Calculated properties

GGA-PBEsol predicts that polar orthorhombic (Pca21) ZrO2 with Cr on 12.5% of the cation sites and compensating vacancies on 3.12% of the O sites (stress-free, one quasi-random Zr28Cr4O62 cell) (remark: not checked against measurements) has a lattice constant a of 5.222 Å, a lattice constant b of 5.019 Å and a lattice constant c of 5.063 Å. HSE06 ΔSCF on r2SCAN+rVV10 geometries predicts that a C atom (in C5H8O2; bonded to O and 2 C, and to Si of the surface) of reacted acetylacetone (enol) (inserted into a surface Si-Si bond) on Si(100)-(2×1), with one OH and one H on each dimer, and every OH on the same side of the row (coverage 0.85 per nm²) (remark: other products may be lower) has a core-level C 1s binding energy (from the vacuum level of the adsorbate-free surface, calibrated to one measured line) of 290.70 eV. r2SCAN+rVV10//rev-vdW-DF2 predicts that the reaction CCHC* → CHC* + C* on Ru(0001) precovered with 3.9 CO per nm² (1.02 nm² cell) (remark: the same calculation in rev-vdW-DF2 missed its lab check on clean surfaces' barriers) has an activation barrier from the adsorbed reactant of 1.00 eV, a reverse activation barrier from the separately adsorbed products of 1.28 eV and an energy of the transition state less that on the clean surface, both relative to the gas of 0.22 eV. r²SCAN gives N-doped tetragonal (P42/nmc) Hf0.5Zr0.5O2 with N on 6.25% of anion sites and charge-compensating O vacancies on 3.12% of O sites (stress-free, Hf16Zr16O58N4 SQS supercell, one configuration) (remark: the same calculation in r2SCAN+rVV10 missed its lab check) an energy relative to the polar Pca21 phase of 14.0 meV per formula unit. HSE predicts that an O vacancy in amorphous In-Ga-Zn oxide (In:Ga:Zn = 5:1:3) (168-atom sample no. 5, Fermi level at the conduction band minimum, against ½O2) (remark: a learned potential made the glass; not checked against measurements) has a formation energy at the most stable site (charge +2) of 1.48 eV. RPBE//rev-vdW-DF2 predicts that the reaction CH3CH2C(O)CCHCHCH* + O* → CH3CH2C(O)CCHCHC* + OH* on Co(0001) has an activation barrier from the separately adsorbed reactants of 1.14 eV. transition-state theory on rev-vdW-DF2//r2SCAN+rVV10 gives the reaction MoCp2H2 → MoH(C5H5)2* + H* (MoCp2H2 = bis(cyclopentadienyl)dihydridomolybdenum) at a full inhibitor layer of (dimethylamino)trimethylsilane (bound by SiMe3(NMe2) → SiC5H14N* + ½ H2; 2.0 per nm²), less one molecule per cell, on clean (110) surface of molybdenum (1.54 nm² supercell, gas pressure 10 Pa) (remark: not checked against measurements; from a constrained structure, not a true saddle; the true top may be higher; with estimated vibrations) a log10 of the net rate per site in s⁻¹, ignoring competing reactions (150 °C) of 4.2, a log10 of the net rate per site in s⁻¹, ignoring competing reactions (250 °C) of 4.2 and a log10 of the net rate per site in s⁻¹, ignoring competing reactions (350 °C) of 4.1. r²SCAN predicts that an O atom (of a hydroxyl; neighbours Ga at 1.96 Å (which has 4 O), Zn at 2.16 Å (4 O), Ga at 2.17 Å (5 O); H at 0.984 Å; 0.98 Å from the defect) at interstitial H (charge -1; as a hydroxyl; nearest metals Zn at 2.3 Å, Ga at 2.3 Å, Ga at 2.5 Å, Ga at 2.6 Å and Zn at 2.9 Å) in InGaZnO4 in the amorphous phase (remark: not checked against measurements; a learned potential made the glass; it may ionize in a larger cell; metals trap two of the electrons, and in HSE06 such forms are almost never as stable as charge +1; without the cell's charged background, about 0.2 eV higher per unit of positive charge; with the core hole its sign may differ) has an initial-state O 1s binding-energy shift (relative to its element's mean in the defect-free film) of 0.69 eV and an initial-state O 1s binding-energy shift (relative to the same atom without the defect) of 0.78 eV. r²SCAN gives a Zn atom (neighbours O at 1.89, 1.95 and 1.96 Å; nearest metal Ga at 2.77 Å; 1.9 Å from the defect) at an O vacancy (charge +1; the missing O was bonded to 1 In, 1 Ga and 2 Zn; nearest metals Ga at 1.9 Å, Zn at 1.9 Å, In at 2.1 Å, Zn at 2.4 Å and In at 3.3 Å) in amorphous InGaZnO_x (In/Ga/Zn molar ratio 1/1/2) (remark: a learned potential made the glass; it may ionize in a larger cell; this form is never the stable one in HSE06) a net s spin on the atom (in its PAW sphere) of 0.009 electrons, a net p spin on the atom (in its PAW sphere) of 0.021 electrons and a net d spin on the atom (in its PAW sphere) of 0.018 electrons. rev-vdW-DF2 gives CH2CH_ad → C2H2_ad + H_ad on PtSi (011) (Si-terminated, axes b < a < c) (remark: this method missed its lab check) an activation barrier from the adsorbed reactant of 1.46 eV. transition-state theory on ωB97M-V//r2SCAN+rVV10 gives the reaction O-SiMe3* + GaMe3 → O-GaMe2* + SiMe4 (inhibitor's displacement; following O-H* + SiMe3(NMe2) → O-SiMe3* + HNMe2; the grafted Si is bonded to one O of the surface) on α-cristobalite SiO2(101) with 4.9 Q3 silanols (single Si-OH) per nm² (1.63 nm² surface cell) (remark: not checked against measurements) a log10 of the rate constant of crossing the barrier in s⁻¹ (from the adsorbed state, 100 °C) of -23.3, a log10 of the rate constant of crossing the barrier in s⁻¹ (from the adsorbed state, 200 °C) of -15.8, a log10 of the rate constant of crossing the barrier in s⁻¹ (from the adsorbed state, 300 °C) of -11.0 and a log10 of the rate constant of crossing the barrier in s⁻¹ (from the adsorbed state, 400 °C) of -7.6. r2SCAN+rVV10 predicts that a neutral Sn atom on Si's site in hydrogen-covered Si(001) (2×1 reconstruction, lateral strain −3.0%) (2.22 nm² supercell) (remark: its k-points omit Γ, so the gap may be too wide) has a highest occupied level of the slab (with Sn in the sixth atomic layer, relative to vacuum) of -4.86 eV, a lowest unoccupied level of the slab (with Sn in the sixth atomic layer, relative to vacuum) of -3.75 eV, a highest occupied level of the slab (with Sn in the ninth atomic layer, relative to vacuum) of -4.85 eV and a lowest unoccupied level of the slab (with Sn in the ninth atomic layer, relative to vacuum) of -3.75 eV.